DFT results

When one Se atom on suspended monolayer hexagonal BN with a 21.8° tilt boundary composed of pentagon and heptagon rings that has B–B bonds (as landed from below on the face-asymmetric relaxed defect (upper side defined)) is calculated with r2SCAN+rVV10, the height above the mid-plane of the sheet is -2.13 Å, the Bader charge on Se is -0.71 e, the on-site magnetic moment of Se within the PAW radius is 0.00 Bohr magnetons, the shortest guest–sheet Se–B distance is 1.99 Å, the maximum displacement d_max of any atom in the sheet is 1.60 Å and the M_tot (spin) is 0.00 Bohr magnetons.

When CH2CH2OH on the methylcyclopentadienyl-modified Rh(111) slab (initial MeCp surface density 1.9 per nm²) (slab cell with a surface area of 1.57 nm²) is calculated with rev-vdW-DF2 (remark: this method missed its lab check on clean surfaces; the clean surface's cell may differ in width), the change in adsorbate binding energy from the clean surface (positive = weakened, negative = strengthened) is 0.14 eV.

When an ordered monolayer of the thiol C12H26S (R-SH → RS* + H*, R = dodecyl, H* on a surface anion) on uncovered (0001) surface of the hexagonal phase of La2O3 (coverage 3.74 molecules nm⁻², 2 per surface cell) is calculated with optB88-vdW on rev-vdW-DF2 geometries (remark: not checked against measurements; includes a rearrangement of the surface), the energy change per molecule on reaction of the gas with the uncoated surface (negative if energy is released) is -2.67 eV.

When a single W adatom on Cu(100) with Ni in a quarter of its top layer is calculated with r2SCAN+rVV10 (remark: this method missed its lab check on metal adatoms; functionals disagree on its spin; the added element's arrangement is assumed), the adatom binding energy relative to the free atom (negative = bound) is -4.150 eV.

We ran r2SCAN+rVV10//rev-vdW-DF2 on atomic Si adsorbed on Ni-terminated δ-Ni2Si(100) (axes b < a < c) precovered with 15.3 Si per nm² (slab cell with a surface area of 1.05 nm²) (remark: the same calculation in rev-vdW-DF2 missed its lab check on clean surfaces) and found that its E_f (vs. SiH4(g), H2(g)) is 0.13 eV.

We ran r2SCAN on r2SCAN+rVV10 geometries on a vacant O site at the 180° domain wall lying in the (100) plane of the polar o-phase (Pca2₁) of HfO2 (tetragonal order retained and polar layers in registry across the DW, defect charge +1, site (0.25, 0.75, 0.25) of the nonpolar reference cell, O site coordination 3, 1 defect/51 Å² of DW, DW propagation by intra-tetrahedral O displacement) (remark: not checked against measurements; the wall slides freely from some places; the fixed cell favours places midway through a step; depends on the cell's width; uncorrected for its images' field, which can attract the wall) and found that its energy barrier for the domain wall to step through the defect in the easier direction is 0.099 eV, its harder-direction activation barrier for a domain-wall step across the defect is 0.100 eV, its overall DW propagation barrier across the defect site (easier direction) is 0.532 eV and its largest overall uphill energy for the domain wall to get past the defect, harder of the two directions is 0.537 eV.

When a Zn atom (bonded to 4 O; 2.82 Å from the defect) at an O vacancy with one H 2.3 Å away (charge -1; as H on metal; the missing O was bonded to 1 In and 4 Zn; the metals nearest to the vacant site are Zn at 1.5 Å, Zn at 1.7 Å, Zn at 2.0 Å, Zn at 2.4 Å and In at 2.4 Å) in amorphous In-Zn oxide (In:Zn = 1:5) is calculated with DFT-r2SCAN (remark: such values missed their lab check; a learned potential made the glass; it may ionize in a larger cell; metals trap two of the electrons, and in HSE06 such forms are almost never as stable as charge +1), the nuclear quadrupole coupling constant C_Q of ⁶⁷Zn is -9.1 MHz and the electric field gradient asymmetry parameter is 0.48.

When an O atom (bonded to 1 Ga and 2 Zn at 1.83 to 1.95 Å) in amorphous gallium-zinc oxide (2:1 Ga:Zn) (undefected host, quenched structure no. 6) is calculated with DFT-r2SCAN (remark: such values missed their lab check; a learned potential made the glass), the C_Q(¹⁷O) is 4.06 MHz and the electric field gradient asymmetry parameter is 0.75.